Simulation summary

## ordered In$_{0.625}$Al$_{0.375}$P$_{0.5}$As$_{0.5}$ [Cm, monoclinic]
r²SCAN results
hole mass (harmonic mean over directions): 0.204 m_e

## K$_{4}$InTaCl$_{12}$ [R$\bar{3}$m, rhombohedral]
LDA results
remark: doubtful
hole mass (harmonic mean over directions): 2.072 m_e

## ordered Sc$_{0.5}$Ga$_{0.5}$BN$_{2}$ [P$\bar{4}$2m, tetragonal], uniaxial [110] strain of -0.8%
SCAN results
hole mass (harmonic mean over directions): 1.234 m_e
energy relative to the unstrained cell: 0.641 meV/atom
uniaxial stress, positive in tension: -2.939 GPa

## NaCuH$_{2}$O$_{2}$ [C2, monoclinic]
PBE results
hole mass (harmonic mean over directions): 2.829 m_e

## Na$_{3}$H$_{6}$TaO$_{7}$ [R3, rhombohedral], +0.8% biaxial strain parallel to (0001)
PBE results
remark: doubtful
hole mass (harmonic mean over directions): 5.110 m_e

## Li$_{2}$Nb$_{4}$O$_{11}$ [C2/m, monoclinic], 6 GPa
rev-vdW-DF2 results
remark: doubtful
hole mass (harmonic mean over directions): 1.896 m_e

## PbZnSeTe [P3m1, trigonal]
PBE results
hole mass (harmonic mean over directions): 0.493 m_e
elastic constant C11: 46.24 GPa
elastic constant C12: 21.99 GPa
elastic constant C13: 24.17 GPa
elastic constant C33: 43.14 GPa

## InGaAlP3 [P3m1], +2% biaxial strain in the (0001) plane, other dimensions held
PBEsol results
hole mass (harmonic mean over directions): 0.207 m_e
energy relative to the unstrained cell: 9.638 meV/atom
mean in-plane stress, positive in tension: 3.452 GPa

## Ga$_{6}$PAs$_{5}$ [Cm, monoclinic], -1.5% biaxial strain parallel to (001)
PBE results
hole mass (harmonic mean over directions): 0.083 m_e
energy relative to the unstrained cell: 5.375 meV/atom
mean in-plane stress, positive in tension: -2.411 GPa

## cubic BaTiO$_{3}$, 4 GPa
LDA results
remark: doubtful
hole mass (harmonic mean over directions): 1.071 m_e

## ordered Rb$_{1.5}$K$_{1.5}$AuO [P$\bar{4}$m2, tetragonal]
revPBE+D3(BJ) results
remark: doubtful: the gap is so narrow that the bands may be inverted
hole mass (harmonic mean over directions): 1.149 m_e

## FeSi-type RuSi [P2$_{1}$3, cubic]
PBEsol results
remark: doubtful: the gap is so narrow that the bands may be inverted
hole mass (harmonic mean over directions): 1.451 m_e